Simulation summary

optB88-vdW//rev-vdW-DF2 run on reaction of adsorbed ScCp2Cl with adsorbed AlI3 to give adsorbed ScCp2 and adsorbed AlClI3 on the Al/Sc-terminated (111) surface of Al3Sc (remark: this method puts whole depositions too far uphill) finished: energy change of the surface reaction, each species adsorbed on its own = 0.80 eV
r2SCAN+rVV10 run on Hf(NMe2)4 adsorbed on diamond(100)-(2×1), with one H on each dimer atom, non-dissociative adsorption, θ = 0.99 nm⁻² finished: adsorbate charge state from Bader charge analysis (net charge, electron gain negative) = -0.01 e, VL shift upon adsorption = 0.00 eV
rev-vdW-DF2 run on the reaction WCl* → W* + Cl* on Si-terminated tetragonal WSi2(112) (remark: this method puts whole depositions too far uphill) finished: energy change of the surface reaction, each species adsorbed on its own = 0.96 eV
HSE06 run on monoclinic ZrO2 in P21/c, F_i–H_i, charge +1, spin 1/2, about C1 symmetry, nucleus: O with 1 F at 2.14 Å, 3 Zr at 2.19 to 2.23 Å and 1 O at 2.25 Å, with the most spin finished: oxygen-17 hyperfine interaction tensor eigenvalue closest to zero = 52.6 MHz, intermediate-magnitude principal value of the ¹⁷O hyperfine tensor = 53.0 MHz, ¹⁷O HFC principal value Aii (greatest in magnitude) = -295 MHz, core-polarization contribution to the ¹⁷O isotropic hyperfine coupling constant = 100 MHz
transition-state theory on HSE06-D3(BJ)//r2SCAN+rVV10 run on Cu2O(100) with 5.6 bridging OH per nm² (a model of copper's native oxide), reaction O-[C3H9Si]* + HfCl4 → O-HfCl3* + [C3H9Si]Cl at a full inhibitor layer of (dimethylamino)trimethylsilane (bound by SiMe3(NMe2) + H* → SiC3H9* + C2H7N; 2.8 per nm²), less one molecule per cell,, 1.43 nm² cell, gas at 10 Pa (remark: not checked against measurements; with estimated vibrations) finished: log10 of the forward rate constant from the adsorbed state (s⁻¹) at 250 °C = -9.4
LAK on r2SCAN+rVV10 geometries run on 2H-MoS2 (P63/mmc) with Re on 12.5% of the Mo sites (2.3×10²¹ cm⁻³), bulk layered crystal, periodic array of neutral dopants, at the undoped r2SCAN+rVV10 lattice, no spin-orbit coupling (remark: not checked against measurements) finished: energy of the conduction valley at K relative to the band edge (undoped host) = 0.039 eV
binary-encounter-Bethe (BEB) theory on Hartree-Fock orbitals with an ωB97M-V threshold run on gaseous SiEtCl2, name: dichloro(ethyl)silicon (remark: not checked against measurements) finished: total ionization cross section at an incident electron energy of 70 eV = 14.4 Å², total ionization cross section at an incident electron energy of 100 eV = 13.9 Å², total ionization cross section at an incident electron energy of 200 eV = 10.7 Å², total ionization cross section at an incident electron energy of 500 eV = 6.15 Å², total ionization cross section at an incident electron energy of 1000 eV = 3.69 Å²
r2SCAN+rVV10 run on non-crystalline Si3N4 with 4.3 surface NH2 and 4.3 surface NH per square nanometer, reaction N-H* + HfCp(NMe2)3 → N-Hf(C5H5)(NMe2)2* + HNMe2 (HfCp(NMe2)3 = (cyclopentadienyl)tris(dimethylamido)hafnium) at a full inhibitor layer of butyltrihydroxysilane (bound by Si(nBu)(OH)3 + NH2* → SiC4H11O3* + NH3; 3.4 per nm²), supercell area of 1.16 nm² (remark: not checked against measurements; from a constrained structure, not a true saddle; its edge-sharing tetrahedra may be unusually reactive; one patch of a glass that a learned potential made; the slab has a lower form) finished: transition-state energy relative to the separated reactants = 6.18 eV, ETS − EIS, with the adsorbed state as initial state (IS) = 6.91 eV, ΔETS = ETS(with inhibitor) − ETS(without inhibitor), best site on each surface = 6.66 eV
r2SCAN with semicore states run on low-density a-InGaZnO4 (ρ = 5.24 g/cm³), O atom (bonded to 2 Ga and 1 Zn at 1.83 to 1.96 Å), non-defective cell, melt-quench realization 1 (remark: such values missed their lab check; a learned potential made the glass) finished: C_Q (e²qQ/h) of ¹⁷O = 5.14 MHz
r2SCAN on r2SCAN+rVV10 geometries run on a vacancy of O at the 180° domain wall on (11-20) in R3c LiNbO3, the Y wall, charge +2, defect at (0.875, 0.25, 0.625) of the non-polar parent's rhombohedral cell, one defect per 82 Å² of wall (remark: not checked against measurements; uncorrected for its images' field, which can attract the wall) finished: Eb (wall step through the defect, easier direction) = 0.016 eV, domain-wall step barrier through the defect, harder direction = 0.055 eV, overall barrier to wall passage through the defect, lower-barrier direction = 0.359 eV, Ea for domain-wall motion past the defect (overall, hard direction) = 0.385 eV
rev-vdW-DF2 run on Ir(cyclo[CH2CHCHCHCHCH])(MeCp) adsorbed on Ir(211) (remark: a pose with a barely broken bond is lower; some starts fell apart, so it may be short-lived) finished: sum of net atomic Bader charges over the adsorbate = -0.17 e, work-function difference between the surface with and without the adsorbate, one adsorbate per 1.82 nm² = -1.12 eV, wavenumber of the stiffest harmonic adsorbate mode = 3085 1/cm
ωB97M-V//ωB97X-D3(BJ) run on gaseous TeOF3, name: trifluorooxotellurium (remark: not checked against measurements; a ground state's spin is unsure) finished: adiabatic IE = 10.98 eV
r2SCAN run on AlNi in Pm-3m, under (123)[-1-11] shear, all other stress components relaxed finished: bond length d of the most stretched Ni–Ni pair at a shear strain of 35% = 3.514 angstrom, bond length d of the most stretched Ni–Ni pair at a shear strain of 36.8% = 3.540 angstrom, bond length d of the most stretched Ni–Ni pair at a shear strain of 38.5% = 3.566 angstrom, bond length d of the most stretched Ni–Ni pair at a shear strain of 42% = 3.613 angstrom, bond length d of the most stretched Ni–Ni pair at a shear strain of 45.5% = 3.657 angstrom
optB88-vdW//rev-vdW-DF2 run on CH3N(C)CH2CN(CH2)CH3* → CH3N(C)CH2CN(CH)CH3* + H* on Ni(111) (remark: not checked against measurements) finished: energy change of the surface reaction, each species adsorbed on its own = 0.04 eV
r2SCAN+rVV10 run on La-doped wurtzite GaN with La on 16.7% of cation sites, (0001)-oriented film at +1% biaxial strain, single Ga40La8N48 special quasirandom structure, monodomain finished: clamped-ion piezoelectric constant e33 = -0.93 C m⁻², ionic contribution to the piezoelectric coefficient e33 = 1.97 C m⁻², clamped-ion elastic constant C33 = 362 GPa
HSE06-D3(BJ)//r2SCAN+rVV10 run on methyl-functionalized amorphous SiO2 (model of SiOCH) with 2.8 Si-CH3/nm² and 1.4 OH/nm², reaction O-H* + AlHMe2 → O-AlHMe* + CH4 (AlHMe2 = hydridodimethylaluminium), supercell area of 1.45 nm² (remark: not checked against measurements; one patch of a glass that a learned potential made; the slab may have a lower form) finished: energy of the adsorbed products relative to the separated reactants = -2.28 eV, overall energy change of reaction from isolated reactants to isolated products = -2.07 eV, gaseous product desorption energy = 0.21 eV
r2SCAN run on amorphous 2:1:1 indium-gallium-zinc oxide, Ga atom (bonded to 4 O; 3.88 Å from the defect) at an O vacancy holding one H (charge -1; as H on metal; the missing O was bonded to 3 In and 1 Ga; nearest metals In at 1.8 Å, In at 2.4 Å, Ga at 2.6 Å, In at 3.5 Å and In at 3.6 Å) (remark: such values missed their lab check; a learned potential made the glass; it may ionize in a larger cell; metals trap two of the electrons, and in HSE06 such forms are almost never as stable as charge +1; includes a lasting rearrangement of the glass) finished: ⁷¹Ga QCC (C_Q) = -18.4 MHz, asymmetry parameter η of the electric field gradient tensor = 0.82
r2SCAN+rVV10 run on Cu (111), bare, reaction Ru(tmm)(CO)3 → Ru(tmm)(CO)2* + CO* (Ru(tmm)(CO)3 = tricarbonyl(trimethylenemethane)ruthenium) at a full inhibitor layer of trichloro(propyl)silane (bound by Si(nPr)Cl3 → SiC3H7Cl2* + Cl*; 2.0 per nm²), less one molecule per cell,, supercell area of 1.48 nm² (remark: the inhibitors move aside, over an unknown barrier) finished: dTS(Ru–C), reacting atoms = 2.59 angstrom, dTS(C–Cu), reacting atoms = 1.87 angstrom
LAK + Boltzmann transport with a constant mean free path run on CuYSi in P63/mmc, structure optimized with r2SCAN (remark: the same calculation in r2SCAN missed its lab check; the mean Hall coefficient's sign depends on the scattering that is assumed) finished: initial slope dρ_H/dB of the ordinary Hall resistivity for B ∥ a at 295 K (negative if electron-like) = -5.92 ×10⁻¹⁰ m³/C, low-field ordinary Hall coefficient RH at 295 K for B ∥ c = -7.30 ×10⁻¹⁰ m³/C, direction-averaged ordinary low-field Hall coefficient RH at 295 K (negative for electrons) = -6.38 ×10⁻¹⁰ m³/C
r2SCAN+rVV10 run on Ru (0001), bare, reaction [C6H17N2Si]* + TiCl4 → Cl* + [C6H17N2Si]TiCl3* at a full inhibitor layer of bis(dimethylamino)dimethylsilane (bound by SiMe2(NMe2)2 → SiC6H17N2* + ½ H2; 1.9 per nm²), supercell area of 1.57 nm² (remark: not checked against measurements; from a constrained structure, not a true saddle; the adsorbed precursor is ionized, so this holds only at about one per cell) finished: ETS − EIS, with the adsorbed state as initial state (IS) = 0.35 eV
HSE06 on r2SCAN geometries run on amorphous 1:3:2 indium-gallium-zinc oxide, In atom (bonded to 5 O; 3.69 Å from the defect) at interstitial H (charge -1; as H on metal; nearest metals Zn at 1.6 Å, Ga at 2.2 Å, Zn at 2.7 Å, Ga at 2.9 Å and In at 3.0 Å) (remark: such values missed their lab check, which had only other elements; a learned potential made the glass; usually not the lowest form at this charge) finished: C_Q(¹¹⁵In) = 253 MHz
PBEsol ΔSCF on r2SCAN+rVV10 geometries run on MgO(111) (hydroxylated, bridging OH: 13.1 nm⁻²), Cl atom (bonded to Al; accepting 2 H bonds from O) of intact adsorbed AlMe2Cl, coverage 1.09 × 10¹⁴ cm⁻² (remark: its lab check passed, but had no case like this) finished: binding energy Eb of the chlorine 2p3/2 level with respect to the vacuum level of the surface without adsorbates (calibrated to one measured line) = 201.85 eV
r2SCAN run on HfO2 in P21/c, shear along [001] on (110) with the remaining stresses relaxed, baddeleyite cell with a < b < c and β = 100° finished: normal strain εn across the shear plane at γ = 1.4% = 0.0 %, normal strain εn across the shear plane at γ = 3.5% = 0.1 %, normal strain εn across the shear plane at γ = 7% = 0.2 %, normal strain εn across the shear plane at γ = 10.5% = 0.4 %, normal strain εn across the shear plane at γ = 12.2% = 0.5 %, normal strain εn across the shear plane at γ = 13.1% = 0.6 %
r2SCAN run on diamond-cubic Ge in Fd-3m, Al_Ge–As_Ge, at the measured lattice, charge 0, atom: Al with 3 Ge at 2.44 to 2.45 Å and 1 As at 2.48 Å, part of the defect finished: ground-state Bader charge of Al = 1.86 e
LAK with a full core hole on r2SCAN geometries run on amorphous 3:1:2 indium-gallium-zinc oxide, O atom (neighbours In at 2.05 Å (which has 5 O), In at 2.08 Å (5 O), In at 2.31 Å (6 O), In at 2.56 Å (6 O)), pristine structure from quench run 3, 1 eV line broadening, absolute energy scale set by the measured peak of ZnO (remark: not checked against measurements; a learned potential made the glass) finished: σ_peak (O K-edge absorption, 1st of 3 peaks) = 1.31 Mb, cross section at the 2nd of 3 maxima in the O K-edge NEXAFS = 0.63 Mb, O K-edge XAS peak height (absolute cross section, 3rd of 3 peaks) = 0.40 Mb
PBEsol run on Nd-doped wurtzite AlN with Nd on 25% of cation sites, fully relaxed, single Al36Nd12N48 SQS (remark: the same calculation in r2SCAN+rVV10 missed its lab check) finished: kt² = 6.9 %
r2SCAN on an unrelaxed geometry taken from a crystal run on gaseous Ni(tmeda)(C8H4F3O2S)2 (C8H4F3O2S has SMILES O=C(C=C([O-])C(F)(F)F)c1cccs1), from the crystal with space group P21/c, 4 formula units per primitive cell finished: energy of the S = 0 state relative to the S = 1 state = 175 kJ/mol
HSE06-D3(BJ)//r2SCAN+rVV10 with a CCSD(T) cluster correction run on Si(111), with one H on each top Si atom, etch step (*Si)SiH(OH)2 + H(g) → *Si• + SiH2(OH)2(g) (H• breaking the last Si-Si back bond), 1.15 nm² cell (remark: not checked against measurements) finished: ΔEr from isolated reactants to desorbed products = -0.95 eV, energy of the adsorbed product state with respect to the separated reactants = -1.25 eV, energy change on desorption of the gaseous product = 0.30 eV
RPA on r2SCAN's orbitals run on an extra Li atom in amorphous MgAl2O4, charge +1, mean over cells (remark: not checked against measurements; a learned potential made the glass; from 1 of 2 cells) finished: r2SCAN-referenced change in the barrier to diffuse 10 Å away from the lowest site = 0.04 eV
PBEsol (partly with r2SCAN force constants) + T-matrix and Boltzmann transport run on cubic GaSb, Ge_Ga, defects of charge +1, ignoring scattering from mobile carriers (remark: the same calculation in r2SCAN missed its lab check on dopants that give free carriers; the defect's scattering is probably a little low; the change in the bonds probably reaches beyond the atoms calculated; the host's gap nearly or wholly closes in this functional) finished: concentration of defects at which the phonon thermal conductivity at 300 K falls by 10% = 1.8e+20 per cm³
HSE06 on r2SCAN geometries run on amorphous In-Ga-Zn oxide (In:Ga:Zn = 5:1:3), O atom (neighbours Ga at 1.81 Å (which has 4 O), Zn at 1.93 Å (4 O), In at 2.08 Å (5 O); 2.86 Å from the defect) at an O vacancy holding one H (charge +1; as H on metal; the missing O was bonded to 2 In, 1 Ga and 1 Zn; nearest metals Ga at 2.0 Å, In at 2.3 Å, In at 2.5 Å, Zn at 2.5 Å and In at 3.4 Å) (remark: such values missed their lab check; a learned potential made the glass) finished: C_Q (e²qQ/h) of ¹⁷O = 4.74 MHz, asymmetry parameter η of the electric field gradient tensor = 0.29
a collision-limit estimate on PBE0-D3(BJ) run on the gas-phase reaction Ge(NMe2)3(OiPr) → Ge(NMe2)2(OiPr) + NMe2 (remark: not checked against measurements) finished: maximum possible log10 k∞ at 200 °C, k∞ in s⁻¹ = -11.4, maximum possible log10 k∞ at 300 °C, k∞ in s⁻¹ = -5.8, maximum possible log10 k∞ at 400 °C, k∞ in s⁻¹ = -1.9